Simulation summary

Compound; Space group; System; Functional; Remark; Work function [eV]
TaCr2MnO8; -; (010)-oriented film, slab thickness of about 10 Å, indexed in the ordered cell, O atoms nearest the surface replaced with Se; DFT-PBEsol; -; 5.48
La3Pd; Pnma; (100) surface, 10.8 Å film; r²SCAN+SOC; -; 2.92
Sc2Zr3Zn2; R3m; (11-20) surface, 4.8 Å film; DFT-r2SCAN; -; 3.64
(10-10) PbZnYb surface; P6_3mc, #186; film thickness 12.2 Å; DFT-PBEsol; -; 4.31
(0 0 1) Ni5Co4 surface; I4/mmm, #139; film thickness 5.2 Å; DFT-HSE06; doubtful: the run may have ended in a false, metastable or unconverged electronic or spin state; 4.39
(11-20) CoLa2Ba surface; R-3m, #166; film thickness 4.0 Å; DFT-PBEsol; -; 2.30
PdNi3In6; P3m1; (11-20) surface, 8.8 Å film; BEEF-vdW; -; 4.49
WTaS3Te; -; Bi(Te) in a sheet, 1 of 6 replaced; DFT-r2SCAN; doubtful; 5.77
Nb4ZnSi; P4/mcc; (101) surface, 7.8 Å film; DFT-HSE06; -; 4.02
(10-10) Al3RuHf2 surface; P6_3/mmc, #194; film thickness 4.5 Å; vdW-DF-cx; -; 3.33
(10-10) NiScLaP2 surface; P6_3mc, #186; film thickness 6.9 Å; DFT-r2SCAN; -; 3.27
(1 1 0) Ag4CoSc5 surface; P4/mmm, #123; film thickness 4.6 Å; PBEsol+SOC; -; 3.47